Calculations on the (N_Si–C_i) defect complex in diamond cubic silicon (in its lowest form at each charge) with HSE06 (remark: a charge isn't stable at this strain) yield a defect level (0/-1) above Ev with +2% biaxial strain in the (001) plane, in the energetically preferred orientation of 0.814 eV. Calculations on the Os_C defect in cubic diamond (carbon) (in its lowest form at each charge) with HSE06 (remark: a charge isn't stable at this strain) yield a defect level (0/-1) above Ev with +2% biaxial strain in the (001) plane, in the energetically preferred orientation of 4.730 eV. Calculations on the (P_Ge–P_Ge) defect complex in diamond-cubic germanium (in its lowest form at each charge) with HSE06 (remark: the pair may not be bound; a charge isn't stable at this strain) yield a defect level (+2/+1) above Ev with +2% biaxial strain in the (001) plane, in the energetically preferred orientation of -0.020 eV. Calculations on interstitial P in zinc-blende InP (space group F-43m) (in its lowest form at each charge) with HSE06 (remark: it may have changed its form) yield a defect level (0/-1) above Ev with +2% biaxial strain in the (001) plane, in the energetically preferred orientation of 1.087 eV.